First-principles data

formula; space group; functional; effective mass of electrons [m_0]
trigonal PuCoSbH; P3m1; DFT-r2SCAN; 4.70
monoclinic C10H8Br2HgN2S2; C2/c; r2SCAN+rVV10; 4.10
monoclinic BaV2O6 (barium metavanadate); C2/m; DFT-r2SCAN; 3.40
trigonal SrMn2Sb2; P-3m1; r2SCAN+rVV10; 0.78
monoclinic Cu2ZrSn2S5; C2/m; DFT-r2SCAN; 0.55
trigonal LaCuSe2; P3m1; r2SCAN+rVV10; 1.10
tetragonal LiTl2AgS4; I-4; r2SCAN+rVV10; 0.16
monoclinic K2PaNpN4; P2/m; DFT-r2SCAN; 3.30
monoclinic LiSbO2; P2_1/c; r2SCAN+rVV10; 1.10
orthorhombic VOCl3; Pnma; r2SCAN+rVV10; 15.00
C10H18BrNO4S; P21; r2SCAN+rVV10; 15.00
orthorhombic CoPd3O6; Cmmm; r2SCAN+U; 1.70
monoclinic K2BaCd2O4; C2/m; DFT-r2SCAN; 0.50
tetragonal LaPO4 (lanthanum phosphate); I4_1/a; DFT-r2SCAN; 48.00
orthorhombic Rb4AgBr3; Cmmm; r2SCAN+rVV10; 0.70
trigonal TlMnPaO6; P312; DFT-r2SCAN; 5.80
orthorhombic Li5SbS4Cl2; Amm2; DFT-r2SCAN; 1.40
Sr2PdTiO6; I4/m; DFT-r2SCAN; 0.38
orthorhombic GaBr2F; Pnna; r2SCAN+rVV10; 0.50
monoclinic C7H11MnN2O4P; P2_1; r2SCAN+rVV10; 14.00
GeNTe; C2/m; r2SCAN+rVV10; 0.12
BaCeCuTeS2; Cmcm; r2SCAN+rVV10; 0.81
monoclinic C7H7N5; P2_1/c; r2SCAN+rVV10; 2.90
monoclinic Li2CoSnO4; P2/m; r2SCAN+U; 0.47